Simulation summary

## Ag$_{4}$CuIn in P3m1
r2SCAN results
formation energy per atom: 0.08 eV atom⁻¹

## In$_{5}$PSb$_{4}$ in I$\bar{4}$
LDA results
formation energy per atom: -0.11 eV atom⁻¹